Simulation summary

surface reaction H₂(ads) → 2 H(ads) on Ir(211) with 2.2 preadsorbed EtCp ligands per nm², 1.82 nm² cell by optB88-vdW//rev-vdW-DF2 (remark: not checked against measurements) → reaction energy (each species adsorbed separately) -1.11 eV
amorphous Ga-Zn oxide (Ga:Zn = 2:1), O atom (bonded to 2 Ga and 1 Zn; 3.12 Å from the defect) at interstitial H (charge +1; as a hydroxyl; nearest metals Ga at 2.5 Å, Zn at 2.6 Å, Ga at 3.2 Å, Zn at 3.3 Å and Ga at 3.3 Å) by LAK on r2SCAN geometries (remark: such values missed their lab check; a learned potential made the glass; includes a lasting rearrangement of the glass) → quadrupole coupling C_Q of ¹⁷O 5.27 MHz
NiCp(NO) adsorbed on Al-terminated Ni2Al3(10-11) by detailed balance with unit sticking on RPBE//rev-vdW-DF2 (remark: the same calculation in rev-vdW-DF2 missed its lab check on binding energies; some starts fell apart, so it may be short-lived) → log10 of the desorption rate constant in s⁻¹ (200 °C) -2.7, log10 of the desorption rate constant in s⁻¹ (300 °C) 0.8, log10 of the desorption rate constant in s⁻¹ (400 °C) 3.2
NiAl (Pm-3m), interstitial I, another low site, I takes a site of Al and pushes that atom out, I next to 8 Ni and 7 Al, one Al atom moved from its own site to a site of Ni, host Ni displaced off the lattice sites, 0.19 Å from the nearest ideal Al site by r2SCAN (remark: not checked against measurements; the lowest interstitial has a host atom off its site, which may take a high barrier to reach; the small cell strains the interstitial, raising its energy) → relative energy (above r2SCAN's most stable site, which has I next to 9 Ni and 6 Al, one Al atom moved from its own site to a site of Ni, host Ni displaced off the lattice sites; without zero-point energy) 0.16 eV
CH₂C(O)CHCC* → CHC(O)CHCC* + H* on Rh(100) by RPBE//rev-vdW-DF2 (remark: not checked against measurements) → reaction energy (each species adsorbed separately) 0.44 eV
monoclinic As₂Se₃, Be_As center, on the 4e site with 3 Se neighbours at a mean 2.42 Å by r2SCAN+rVV10 with HSE06 band edges (remark: this method missed its lab check) → highest stable charge 1 e, lowest stable charge -1 e
adjacent Co-on-Mo and O-on-S substitution pair in suspended monolayer 2H-MoS₂ by r2SCAN+rVV10+SOC (remark: such values missed their lab check) → transition level above valence band (+1/0) 0.24 eV, transition level below conduction band (+1/0) 1.48 eV, transition level relative to the vacuum level (+1/0) -5.88 eV, transition level above valence band (0/-1) 1.27 eV, transition level below conduction band (0/-1) 0.46 eV, transition level relative to the vacuum level (0/-1) -4.85 eV
ferroelectric orthorhombic HfO₂, Mg_Hf-Si_Hf pair, charge -1, spin 1/2, about C1 symmetry by r2SCAN on HSE06 geometries (remark: this charge is never the stable one; the electron may be partly the host's own) → net spin on all the Hf atoms -0.01 electrons, net spin on all the Mg atoms 0.00 electrons, net spin on all the O atoms 1.02 electrons, net spin on all the Si atoms -0.01 electrons
hydroxylated β-Ga2O3(010), with 5.8 terminal OH and 5.8 bridging OH per nm², etch step *Ga + *OH + HCl(g) + H2O(g) → *Ga-Cl + H2O(g) + H2O(g) (HCl turning OH into H2O, with H2O as the proton's relay), 1.37 nm² cell by RPBE//r2SCAN+rVV10 (remark: not checked against measurements; a better way to the gas may need less; no saddle was found; the barrier from the intact adsorbed state is unknown) → overall barrier (largest rise from any state to a later one, desorption included) 0.89 eV
reaction TiCpCl3* + H* → TiCpCl2* + HCl* on Al-terminated Al3Ti(110) precovered with 17.1 H per nm², 1.4 nm² cell by rev-vdW-DF2 (remark: the layer rearranges into a higher form than its reference, and a lower one may exist; the search may have missed a lower arrangement of the layer) → Ti-Cl distance in the transition state (breaking bond) 3.01 Å, Cl-H distance in the transition state (forming bond) 1.35 Å, magnitude of the transition state's imaginary frequency (rigid slab) 63 cm-1, zero-point correction to the forward barrier 0.00 eV
IrO₂ (P4₂/mnm), vacancy-assisted Re migration, on Ir's site, paired with a vacancy of Ir by PBEsol on r2SCAN geometries (remark: not checked against measurements; a lower path may be missing; activation energies built on it missed their lab check) → migration barrier (in all three dimensions) 5.52 eV, top of the highest hop in which the guest moves (above the lowest guest-vacancy pair) 5.27 eV
CH3C(O)CHCCH2 adsorbed on Al/Ru-terminated RuAl(110) by RPBE//rev-vdW-DF2 (remark: the same calculation in rev-vdW-DF2 missed its lab check) → adsorption energy (negative if bound) -1.74 eV, formation energy (against CH4(g), H2O(g) and H2(g)) 6.02 eV
heavily Te-doped Si₃Ge (P-4m2) with 3.12% substitution on the Ge sublattice (3.8×10²⁰ cm⁻³), ordered alloy, periodic array of neutral dopants, at the undoped r2SCAN lattice, no spin-orbit coupling by LAK on r2SCAN geometries (remark: not checked against measurements) → shift on doping of the lowest level into which the conduction band edge splits -0.285 eV, spectral weight of the lowest level into which the conduction band edge splits 64 %, shift on doping of the second-lowest level into which the conduction band edge splits 0.186 eV, spectral weight of the second-lowest level into which the conduction band edge splits 28 %
monoclinic ZrO₂, N_O center, on the O site with 3 Zr neighbours at a mean 2.09 Å, net spin 0 μB at charge +1 and 1 μB at charge 0 by r2SCAN (remark: one charge is never the lowest (negative U); a lower electronic state was found; one vibration describes it poorly; the host also self-traps holes; such barriers missed their lab check, and real ones can be far lower) → classical capture barrier from the configuration-coordinate curves (hole capture at charge 0) 0.38 eV
bixbyite In₂O₃ (Ia3̄), C_O-Hᵢ pair, charge 0, spin 1/2, about C1 symmetry, nucleus: In with 5 O at 2.14 to 2.26 Å and 1 C at 2.20 Å, 2.2 Å from the atom with the most spin by HSE06 (remark: this charge is never the stable one; the isotropic part lacks core polarization) → principal ¹¹⁵In hyperfine value (smallest in size) -21.4 MHz, principal ¹¹⁵In hyperfine value (middle in size) -62.0 MHz, principal ¹¹⁵In hyperfine value (largest in size) -64.2 MHz
TiN (Fm3̄m), step B, running along a close-packed row and exposing a triangular microfacet, on the titanium-terminated (111) surface, unreconstructed, one layer high, from the vicinal (331) surface with terraces 6.0 Å wide, second lowest-energy edge termination in PBEsol at midway chemical potentials, whose least coordinated atom is Ti with 2 neighbours, with 0.33 fewer N atoms per period than the crystal and its terraces would have by LDA on rescaled PBEsol geometries (remark: the same calculation in r2SCAN+rVV10 missed its lab check; the unreconstructed terrace may be unstable against steps) → step formation energy per period (chemical potentials midway between the pure elements' limits) 972 meV, step formation energy per length (chemical potentials midway between the pure elements' limits) 328.9 meV/Å, step formation energy per period (Ti-rich, at pure Ti's chemical potential) 246 meV, step formation energy per period (N-rich, at pure N's chemical potential) 1698 meV
bare Ti(0001) surface, ordered monolayer of the carboxylic acid C7H6O2 (R-COOH → RCOO* + ½ H2, R = phenyl), 3.37 molecules per nm², 1 per cell by r2SCAN+rVV10 on rev-vdW-DF2 geometries (remark: this kind of calculation missed its lab check; r2SCAN+rVV10's magnetism here may be an artefact; such changes were mostly too negative; a carboxylate has bent over, and binds through its carbon too; without spin, though the layer may be magnetic) → change in work function on coating -1.50 eV
one Mg adatom on H-terminated Ru(0001) with H in every fcc hollow by rev-vdW-DF2 (remark: the same calculation in r2SCAN+rVV10 missed its lab check on barriers) → hopping diffusion barrier in the easiest direction 0.456 eV
hydroxylated α-Al₂O₃ (0001) with a bridging OH density of 15.3 nm⁻², reaction O-H* + Ta(NtBu)(NMe2)3 → O-Ta(NtBu)(NMe2)2* + HNMe2 (first ligand exchange), 1.37 nm² cell by transition-state theory on rev-vdW-DF2//r2SCAN+rVV10 (remark: r2SCAN+rVV10 missed its lab check on barriers; a lower path may exist) → log10 of the rate constant of crossing the barrier in s⁻¹ (from the adsorbed state, 100 °C) 3.8, log10 of the rate constant of crossing the barrier in s⁻¹ (from the adsorbed state, 200 °C) 5.5, log10 of the rate constant of crossing the barrier in s⁻¹ (from the adsorbed state, 300 °C) 6.6, log10 of the rate constant of crossing the barrier in s⁻¹ (from the adsorbed state, 400 °C) 7.4
interstitially incorporated O₂ molecule in amorphous-phase InGaZnO₄, mean over sites beside voids by HSE06 (remark: a learned potential made the glass; not checked against measurements; it may sooner change its charge at most sites; a lower hop is often missed; one hop doesn't show how mobile it is; the sites that gave a value needn't be typical) → lowest single-hop barrier (charge 0, O2 moves to another place) 1.91 eV
intermediate in the aqueous cleavage of the Si-H bond of SiH(SiH3)2-H (a cluster model of silicon) by F⁻, 6 further explicit waters, etchant at 1 mol/L, associative path; at this point: adduct by ωB97M-V/SMD//B3LYP-D4 → Si-H Wiberg bond order (bond to the leaving group) 0.91, intrinsic atomic orbital charge on the central Si 0.46 e, intrinsic atomic orbital charge on the leaving H -0.17 e, Si-F Wiberg bond order (new bond) 0.23
Ta(110) with a terrace F density of 3.3 per nm², etch step *TaF2 + *F → TaF3(g) (the Ta is an adatom, and takes F from the terrace), 1.23 nm² cell by r2SCAN+rVV10 (remark: not checked against measurements; a structure isn't fully relaxed) → reaction energy (to the separated products) 4.78 eV, desorption energy of the gaseous product 3.79 eV, desorption energy of the gaseous product (from its lowest adsorbed form found) 4.00 eV
zinc-blende GaP (F-43m), Hf on Ga's site, net spin 0 μB at charge +1 and 1 μB at charge 0 by HSE06 → transition level above valence band (+1/0) 1.55 eV, transition level below conduction band (+1/0) 0.71 eV
wurtzite AlN, Co_Al center, charge -1, spin 3/2, about C3v symmetry, nucleus: Al with 4 N at 1.84 to 1.91 Å, 3.11 Å from the atom with the most spin, mean of 6 alike by r2SCAN on HSE06 geometries (remark: the isotropic part lacks core polarization) → isotropic ²⁷Al hyperfine coupling a 1.22 MHz, axial ²⁷Al hyperfine coupling b (A∥ = a + 2b) 0.54 MHz
Mo (Im3̄m), freestanding 1.18 nm (111) film, 13 atomic layers, with 5.8 F atoms/nm² adsorbed in an ordered layer on the top face, 300 K, current along [10-1] by r2SCAN (remark: not checked against measurements) → ballistic conductance per width (Fermi level shifted by -0.2 eV) 6.70 G₀/nm, ballistic conductance per width (Fermi level shifted by -0.1 eV) 6.66 G₀/nm, ballistic conductance per width (Fermi level shifted by +0.1 eV) 6.03 G₀/nm, ballistic conductance per width (Fermi level shifted by +0.2 eV) 5.24 G₀/nm
short-circuited IrO₂(100)/Hf₀.₅Zr₀.₅O₂(001)/IrO₂(100) capacitor with a polar Pca2_1 film and O-terminated electrodes, 8 cation planes thick, ordered alloy, rutile IrO2 strained to fit the film, abrupt single-domain model, polarization counted from cubic fluorite, with 1/2 O added for each outermost cation at its top interface, polarized toward the top interface, reached by spontaneous reversal from the opposite polarity by LDA on r2SCAN+rVV10 geometries (remark: not checked against measurements; the reference film became distorted at an interface; includes any change in the interface's reconstruction) → energy change from the stoichiometric interface (relative to O2 at 0 K, uncorrected, with the stoichiometric capacitor polarized the opposite way) -0.69 eV per O added
gas-phase oxidative addition Ir(acac)(cod) + SiH₂Cl₂ -> Ir(SiH₂Cl)(acac)(cod)Cl (acac = acetylacetonate, cod = 1,5-cyclooctadiene), acac: acetylacetonate, cod: 1,5-cyclooctadiene by ωB97X-D3(BJ) → reaction entropy at 298 K and 1 bar -191.3 J/(mol K), zero-point contribution to the reaction enthalpy 8.9 kJ/mol
IrSi (Pnma), vacancy-assisted Co migration, on Ir's site, paired with a vacancy of Ir, axes b < a < c by PBEsol on r2SCAN geometries (remark: the same calculation in r2SCAN missed its lab check) → activation energy of diffusion at a fixed vacancy concentration 2.84 eV
MoBr₄ adsorbate on a tetragonal MoSi₂(112) slab with Si termination and a pre-existing H adlayer of 7.3 atoms nm⁻², 1.24 nm² cell by RPBE//rev-vdW-DF2 (remark: the same calculation in rev-vdW-DF2 missed its lab check on clean surfaces; the surface itself rearranges; the layer rearranges into a higher form than its reference, and a lower one may exist; it may split as it lands) → change in adsorption energy from the clean surface (positive if weaker) 1.43 eV
wurtzite GaN with Be on 25% of the cation sites and Si on 25% of the cation sites, stress-free, one quasi-random Ga24Be12Si12N48 cell, uniform polarization reversal through the layered hexagonal structure by r2SCAN (remark: the same calculation in r2SCAN+rVV10 missed its lab check; real films switch at far lower fields) → intrinsic coercive field from the path's steepest slope (forward) 42.9 MV/cm, intrinsic coercive field from the path's steepest slope (backward) 43.8 MV/cm
clean β2(2×4)-reconstructed InAs(001), reaction In(CH3)3(g) → In(CH3)2* + CH3* (dissociative adsorption) at the two atoms of one dimer (bare As and bare As), the dimer is a top one, 2.96 nm² cell by transition-state theory on rev-vdW-DF2//r2SCAN+rVV10 (remark: r2SCAN+rVV10 missed its lab check on barriers; a barrierless path may exist) → log10 of the rate of crossing the barrier in s⁻¹ (from the gas at 1 Torr, per free site, 400 °C) -3.0, log10 of the rate of crossing the barrier in s⁻¹ (from the gas at 1 Torr, per free site, 550 °C) -2.3, log10 of the rate of crossing the barrier in s⁻¹ (from the gas at 1 Torr, per free site, 700 °C) -1.8, log10 of the rate constant of crossing the barrier in s⁻¹ (from the adsorbed state, 400 °C) 4.8, log10 of the rate constant of crossing the barrier in s⁻¹ (from the adsorbed state, 550 °C) 6.2, log10 of the rate constant of crossing the barrier in s⁻¹ (from the adsorbed state, 700 °C) 7.2
α-quartz SiO2 (P3221), Ag on Si's site, net spin 0 μB at charge -1 and 1 μB at charge -2 by r2SCAN (remark: a lower electronic state was found; such energies were too low in their lab check) → vertical emission energy if radiative (electron capture at charge -1) 1.40 eV, vertical photoionization energy (electron release from charge -2) 3.73 eV, vertical emission energy if radiative (hole capture at charge -2) 2.88 eV, vertical photoionization energy (hole release from charge -1) 5.21 eV